First-principles data

DFT (r2SCAN) run on Sc (space group R-3m) finished: ⟨V_Bader⟩(Sc) = 23.2 Å3
r2SCAN+U run on CoFeP4O12 (space group C2/c) finished: ⟨V_Bader⟩(Co) = 9.0 Å3, ⟨V_Bader⟩(Fe) = 9.7 Å3, ⟨V_Bader⟩(P) = 2.8 Å3, ⟨V_Bader⟩(O) = 15.5 Å3
DFT (r2SCAN) run on Ba2NiTe2F2 (space group P-4m2) finished: ⟨V_Bader⟩(Ba) = 25.2 Å3, ⟨V_Bader⟩(Ni) = 15.4 Å3, ⟨V_Bader⟩(Te) = 39.2 Å3, ⟨V_Bader⟩(F) = 15.3 Å3
DFT (r2SCAN) run on SrRh3 (space group R-3m) finished: ⟨V_Bader⟩(Sr) = 16.8 Å3, ⟨V_Bader⟩(Rh) = 18.8 Å3
r2SCAN+rVV10 run on CsMnBi (space group P4/nmm) finished: ⟨V_Bader⟩(Cs) = 40.7 Å3, ⟨V_Bader⟩(Mn) = 18.4 Å3, ⟨V_Bader⟩(Bi) = 46.3 Å3
DFT (r2SCAN) run on LiBaScS3 (space group Cmcm) finished: ⟨V_Bader⟩(Li) = 3.1 Å3, ⟨V_Bader⟩(Ba) = 25.8 Å3, ⟨V_Bader⟩(Sc) = 10.4 Å3, ⟨V_Bader⟩(S) = 30.4 Å3
r2SCAN+rVV10 run on rocksalt BaS finished: ⟨V_Bader⟩(Ba) = 27.8 Å3, ⟨V_Bader⟩(S) = 37.5 Å3
DFT (r2SCAN) run on Ba3SrPa2N6 (space group C2/m) finished: ⟨V_Bader⟩(Ba) = 24.7 Å3, ⟨V_Bader⟩(Sr) = 17.7 Å3, ⟨V_Bader⟩(Pa) = 17.5 Å3, ⟨V_Bader⟩(N) = 16.8 Å3
r2SCAN+U run on Sr2FeGeO6 (space group Fm-3m) finished: ⟨V_Bader⟩(Sr) = 14.9 Å3, ⟨V_Bader⟩(Fe) = 6.8 Å3, ⟨V_Bader⟩(Ge) = 6.0 Å3, ⟨V_Bader⟩(O) = 11.8 Å3
r2SCAN+U run on Na9Co2O7 (space group Pca2_1) finished: ⟨V_Bader⟩(Na) = 8.7 Å3, ⟨V_Bader⟩(Co) = 13.1 Å3, ⟨V_Bader⟩(O) = 18.7 Å3
r2SCAN+U run on FeTiSbO6 (space group P-31c) finished: ⟨V_Bader⟩(Fe) = 8.0 Å3, ⟨V_Bader⟩(Ti) = 6.7 Å3, ⟨V_Bader⟩(Sb) = 8.8 Å3, ⟨V_Bader⟩(O) = 12.3 Å3
DFT (r2SCAN) run on Au5Zn2Al (space group Pbam) finished: ⟨V_Bader⟩(Au) = 20.2 Å3, ⟨V_Bader⟩(Zn) = 11.4 Å3, ⟨V_Bader⟩(Al) = 6.0 Å3
DFT (r2SCAN) run on La5Ag2Ga2 (space group Cmce) finished: ⟨V_Bader⟩(La) = 26.9 Å3, ⟨V_Bader⟩(Ag) = 35.5 Å3, ⟨V_Bader⟩(Ga) = 30.9 Å3
r2SCAN+rVV10 run on K11In6Bi9 (space group P-1) finished: ⟨V_Bader⟩(K) = 23.9 Å3, ⟨V_Bader⟩(In) = 30.9 Å3, ⟨V_Bader⟩(Bi) = 53.9 Å3
DFT (r2SCAN) run on MnNi15Sb4 (space group P4/mmm) finished: ⟨V_Bader⟩(Mn) = 10.3 Å3, ⟨V_Bader⟩(Ni) = 11.4 Å3, ⟨V_Bader⟩(Sb) = 16.2 Å3
DFT (r2SCAN) run on Sr2NCl (space group R-3m) finished: ⟨V_Bader⟩(Sr) = 18.9 Å3, ⟨V_Bader⟩(N) = 22.6 Å3, ⟨V_Bader⟩(Cl) = 31.6 Å3
DFT (r2SCAN) run on CsTl (space group Fddd) finished: ⟨V_Bader⟩(Cs) = 47.9 Å3, ⟨V_Bader⟩(Tl) = 49.5 Å3
DFT (r2SCAN) run on CaEuCu2Sb2 (space group P-3m1) finished: ⟨V_Bader⟩(Ca) = 14.5 Å3, ⟨V_Bader⟩(Eu) = 21.0 Å3, ⟨V_Bader⟩(Cu) = 19.1 Å3, ⟨V_Bader⟩(Sb) = 35.2 Å3
DFT (r2SCAN) run on Ca2Ni3Ga5 (space group Ibam) finished: ⟨V_Bader⟩(Ca) = 13.2 Å3, ⟨V_Bader⟩(Ni) = 16.5 Å3, ⟨V_Bader⟩(Ga) = 18.2 Å3
DFT (r2SCAN) run on RbPdU2S4 (space group Cmcm) finished: ⟨V_Bader⟩(Rb) = 25.3 Å3, ⟨V_Bader⟩(Pd) = 19.6 Å3, ⟨V_Bader⟩(U) = 20.9 Å3, ⟨V_Bader⟩(S) = 27.3 Å3
DFT (r2SCAN) run on SrMg2Zn9 (space group R-3m) finished: ⟨V_Bader⟩(Sr) = 17.8 Å3, ⟨V_Bader⟩(Mg) = 7.1 Å3, ⟨V_Bader⟩(Zn) = 19.2 Å3
r2SCAN+rVV10 run on LaY2Bi3 (space group Immm) finished: ⟨V_Bader⟩(La) = 24.1 Å3, ⟨V_Bader⟩(Y) = 18.0 Å3, ⟨V_Bader⟩(Bi) = 45.8 Å3
DFT (r2SCAN) run on CeNH (space group F-43m) finished: ⟨V_Bader⟩(Ce) = 17.0 Å3, ⟨V_Bader⟩(N) = 15.6 Å3, ⟨V_Bader⟩(H) = 7.3 Å3
DFT (r2SCAN) run on Cr5Rh6Si (space group Immm) finished: ⟨V_Bader⟩(Cr) = 10.3 Å3, ⟨V_Bader⟩(Rh) = 16.6 Å3, ⟨V_Bader⟩(Si) = 10.0 Å3